formula  space group  system  theory  result
GaAsO₄  Cmmm  -  DFT-r2SCAN  r2SCAN electronic dielectric constant 4.16
Pt₂SnBi(213̄0) surface  P6̄m2  -  DFT-r2SCAN  specific surface energy 0.8 J/m2
Mg₂Be₄CO₄  I4/mmm  temperature: 300  DFT-HSE06  direction-averaged LTC in the isotopically pure limit at room temperature (phonon BTE at the HSE06 level) 28.97 W/(m K); four-phonon scattering fraction for heat-carrying phonons at room temperature (BTE, HSE06) 7.1 %; HSE06 BTE mean free path Λ50 at 50% thermal conductivity accumulation at room temperature 37.3 nm
Zn₂SiO₄  Pmn2₁  -  r2SCAN, for one domain at 0 K  magnitude of the longitudinal piezoelectric coefficient d33 along c 7.6 pC/N
Ca₄MgS₅  I4/m  -  DFT-r2SCAN  magnetic moment 0.0 μB per atom
Cu2ZnTiSe4  I-42m  -  DFT-r2SCAN  volumetric mass density 5.26 g/cc; E_coh 3.72 eV per atom
SrAg₂SiSe₄  I222  gap: HSE06  Meep, on r2SCAN with the gap of HSE06  mask's best-focus shift between two pitches 6.3 nm; dense-line contrast of the mask 98.6 %
MgNiO₂(001) surface  P4/mmm  -  DFT-r2SCAN  specific surface energy 1.2 J/m2
Ni₃GeO₆  R3  -  r2SCAN+U  magnetic moment 0.4 μB per atom
L12 FePd₃  Pm3̄m  -  DFT-r2SCAN  volumetric mass density 10.81 g/cc; energy relative to the most stable decomposition products 2 meV atom⁻¹; E_coh 4.39 eV per atom; Fermi-level density of states 0.46 per eV per atom
RhSbAs  P21/c  carriers: holes, per-atom: 0.05  DFT-r2SCAN  superconducting Tc at 0.05 holes/atom (r2SCAN) 0.7 K; Tc (anisotropic, r2SCAN, 0.05 holes/atom) 0.8 K; λ (r2SCAN, 0.05 holes/atom) 0.41; Allen–Dynes log-average phonon frequency (0.05 holes/atom, r2SCAN) 15.6 meV
Ga₂TeS₄  I4/m  temperature: 300  r2SCAN+rVV10  lattice thermal conductivity κL in the c direction at room temperature from the phonon BTE with the r2SCAN functional 8.22 W/(m K)
Ba₇Cd₂Zn₄Hf₄O₂₁  C2/m  -  DFT-r2SCAN  r2SCAN electronic dielectric constant 4.38
RuRhAl₂(331) surface  Fm3̄m  -  DFT-PBEsol  electron work function 4.7 eV
MgPt₃O₆  R3  -  DFT-HSE06  atomic volume 11 A^3/atom
(OF₂)(PF₅)  P1  -  r2SCAN+rVV10  volumetric mass density 2.47 g/cc; energy relative to the most stable decomposition products 43 meV atom⁻¹; E_coh 3.28 eV per atom
BaLa₂B₂C₂N₂  P2₁/c  temperature: 300  Boltzmann equation in PET-MAD, on a structure that the potential relaxed and DFT didn't  MLIP-BTE ⟨κ_lat⟩ at room temperature 3.10 W/(m K); lattice thermal conductivity along the most conductive direction at room temperature from the Boltzmann transport equation with a machine-learned potential 3.75 W/(m K); lowest principal lattice thermal conductivity (LTC) at room temperature from a phonon BTE calculation with a machine learning potential (MLP) 2.58 W/(m K); κL anisotropy (max/min) at room temperature from the phonon BTE with an ML potential 1.45; mean lattice contribution to the thermal conductivity at room temperature with all elements monoisotopic (Boltzmann equation, machine-learnt potential) 3.11 W/(m K); mean frequency-normalised phonon linewidth at room temperature from MLIP-based Boltzmann transport 2.41 %
ThAl₄C₄  I4/m  temperature: 900, bands: hse06, carriers: electrons, doping: 19  strained cells' stresses (r2SCAN)  AMSET input longitudinal modulus 323 GPa
MgZn₃Si₄P₈  P4̄  -  r2SCAN+rVV10  bulk elastic modulus 92 GPa
H8SiBC4N  P-1  -  r2SCAN+D4  volumetric mass density 1.25 g/cc; energy relative to the most stable decomposition products 429 meV atom⁻¹
Nb2S  P4/mmm  -  DFT-r2SCAN  root-mean-square Fermi speed ⟨v_F²⟩^(1/2) 3.71 10⁵ m/s; ωp (E ∥ a) 4.04 eV; intraband plasma frequency for b-axis polarisation 4.04 eV; c-axis plasma frequency 1.75 eV
Na₂SnGeI₃Br₃  R3  -  DFT-r2SCAN  electronic contribution to the dielectric constant 4.57
Ag2InGaTe4  I-4  temperature: 300  r2SCAN+rVV10  lattice thermal conductivity along the most conductive direction at room temperature (BTE, r2SCAN) 1.48 W/(m K); isotropic average of the lattice thermal conductivity tensor at room temperature without isotopic disorder (phonon Boltzmann equation, r2SCAN meta-GGA) 1.48 W/(m K); four-phonon scattering rate of heat-carrying phonons normalized to their total rate at room temperature (Boltzmann equation, r2SCAN functional) 30.0 %; phonon mean free path at 50% cumulative lattice thermal conductivity at room temperature (BTE, r2SCAN) 70.1 nm; a-axis lattice thermal conductivity at room temperature (r2SCAN, phonon BTE) 1.48 W/(m K); b-axis κl at room temperature obtained by solving the BTE with the r²SCAN functional 1.48 W/(m K)
CaTi(BO₃)₂(011̄2) surface  R3̄  -  DFT-r2SCAN  E_vac − E_VBM 7.7 eV